Computed values

crystal  case  theory  remark  harm. freq. [cm-1]
SiO2(101) (α-cristobalite, 4.9 single silanols/nm²)  band of the wag of NH2 bonded to Hf (one mode per cell) at the reacting site after the step O-HfBr3* + NH3 → O-HfBr2(NH2)* + HBr (earlier: HfBr4 binds at O-H and loses Br as HBr), 1.6 nm² surface cell  HSE06-D3(BJ)  such values missed their lab check in r2SCAN+rVV10; the product may have lower forms; less sure, as it couples to atoms that were held  523